Formula, Case, Functional, Remark, "kr,H/kr,D at 125 °C", "kr,H/kr,D at 400 °C"
normal Hf-O bond in the near-interface region of HfO₂ on GaAs(110), "1.8 Å into the amorphous HfO2 from interface 1, the upper (110) face of GaAs against HfO2, total charge 0, reaction: Hf-O + H2 → Hf-H + H-O", r2SCAN + harmonic transition-state theory, one path at one site in one model; the products have a lower arrangement; only H's modes are counted; no tunnelling; not checked against measurements, 3.8, 2.4
SiO2 on Si0.75Ge0.25(110) strained to Si, "Si dangling bond (backed by three Si, a centre of the Pb family) near the interface, 0.7 Å into the Si0.75Ge0.25 from interface 2, total charge 0, reaction: Si• + H2O → Si-OH + H", r2SCAN + harmonic transition-state theory, "one path at one site in one model; the bonds that change differ from those named; the released atom ends up bonded, not free; the products have a lower arrangement; only H's modes are counted; no tunnelling; not checked against measurements", 2.1, 1.7
an O vacancy near the interface of La-doped HfO2/SiO2 on Si(001), "4.8 Å into the amorphous HfO2 from interface 2, the first interface of SiO2 with HfO2, total charge 0, reaction: the O vacancy + H2 → 2 H on its cations", r2SCAN + harmonic transition-state theory, one path at one site in one model; only H's modes are counted; no tunnelling; not checked against measurements, 1.4, 1.4
"dangling bond on an O atom bonded to two Hf, near the interface between amorphous HfO₂ and 1L MoS₂", "1.2 Å into the amorphous HfO2 from interface 1, total charge 0, reaction: O-H → bare O + H on a nearby anion", r2SCAN+rVV10 + harmonic transition-state theory, one path at one site in one model; the products have a lower arrangement; only H's modes are counted; no tunnelling; not checked against measurements, 3.8, 2.4
an N vacancy near the interface of SiO2 on GaN(1-100), "1.7 Å into the GaN from interface 1, total charge +1, reaction: the N vacancy + H2 → 2 H on its cations", r2SCAN + harmonic transition-state theory, "one path at one site in one model; may include a change elsewhere in the stack; only H's modes are counted, with one too many at the saddle; no tunnelling; not checked against measurements", 0.9, 0.9
•As(Ga2As) dangling bond near the Al₂O₃/GaAs(001) interface with As termination, "1.6 Å into the GaAs from interface 2, the lower As-terminated (001) face of GaAs against Al2O3, total charge 0, reaction: As-H + H2O → As-OH + H2", r2SCAN + harmonic transition-state theory, "one path at one site in one model; a route with other bond changes is lower; an end point may not be fully relaxed; more than one step, with one saddle converged; a lower spin state wasn't relaxed; only H's modes are counted, with one too many at the saddle; no tunnelling; not checked against measurements", 1.5, 1.3
oxygen vacancy (V_O) in the vicinity of the Al₂O₃/Al₀.₂₅Ga₀.₇₅N(0001) interface, "2.7 Å into the amorphous Al2O3 from interface 1, the Ga face, (0001), of Al0.25Ga0.75N against Al2O3, total charge +2, reaction: H in the O vacancy + H on a nearby anion → the vacancy + H2", r2SCAN + harmonic transition-state theory, "one path at one site in one model; the products have a lower arrangement; only H's modes are counted, with one too many at the saddle; no tunnelling; not checked against measurements", 1.2, 1.1